We ran spin-polarised G₀W₀@r2SCAN on MnGe2O6 in #136 (start: r²SCAN) and found that its margin from the conduction edge up to the lowest empty d level by G0W0 from r2SCAN is 0.00 eV.

We ran spin-polarised G₀W₀@r2SCAN on FeRhO3 in R3c (start: r²SCAN) and found that its margin from the conduction edge up to the lowest empty d level by G0W0 from r2SCAN is 0.00 eV.

When aluminum molybdenum oxide (AlMoO4) in #65 (start: r²SCAN) is calculated with spin-polarised G₀W₀@r2SCAN, the margin from the conduction edge up to the lowest empty d level by G0W0 from r2SCAN is 0.00 eV.

When α-nickel(II) sulfide (start: r²SCAN) is calculated with spin-polarised G₀W₀@r2SCAN, the margin from the conduction edge up to the lowest empty d level by G0W0 from r2SCAN is 0.00 eV.

When cadmium iron fluoride (CdFe2F6) in #136 (start: r²SCAN) is calculated with spin-polarised G₀W₀@r2SCAN, the margin from the conduction edge up to the lowest empty d level by G0W0 from r2SCAN is 2.02 eV.

When iron(III) fluoride (FeF3) in #182 (start: r²SCAN) is calculated with spin-polarised G₀W₀@r2SCAN, the margin from the conduction edge up to the lowest empty d level by G0W0 from r2SCAN is 0.00 eV.

When calcium cobalt nitride (Ca3CoN3) in #176 (start: r²SCAN) is calculated with spin-polarised G₀W₀@r2SCAN, the margin from the conduction edge up to the lowest empty d level by G0W0 from r2SCAN is 0.00 eV.

We ran spin-polarised G₀W₀@r2SCAN on copper palladium oxide (CuPdO2) in #53 (start: r²SCAN) and found that its margin from the conduction edge up to the lowest empty d level by G0W0 from r2SCAN is 0.00 eV.